Calculated properties

compound	system	theory	remark	quadrupole coupling C_Q of ⁷¹Ga [MHz]	field-gradient asymmetry η
amorphous InGaZnO$_4$ generated with a cooling rate of 270 K/ps	Ga atom (bonded to 4 O; 3.05 Å from the defect) at an O vacancy (charge +2; the missing O was bonded to 2 In and 2 Zn; nearest metals Zn at 1.6 Å, Zn at 1.9 Å, In at 2.5 Å, In at 2.6 Å and Ga at 3.0 Å)	r2SCAN	such values missed their lab check; a learned potential made the glass; includes a lasting rearrangement of the glass	12.6	0.85